DFT results

We ran r2SCAN+rVV10 on GaPSe$_4$ [P2$_1$/c, no. 14] and found that its cell volume per atom is 26.4 A^3/atom.